| formula | symmetry | system | theory | harmonic vibrational frequency shift on substituting ¹³C for the defect's ¹²C [cm-1] |
|---|---|---|---|---|
| diamond cubic silicon | No. 227 | C–F defect pair (C$_{\mathrm{Si}}$–F$_{\mathrm{i}}$), charge -1, Cs but nearly C2v symmetry, local vibrational mode: the 2nd highest of 3 | r2SCAN | -20.2 |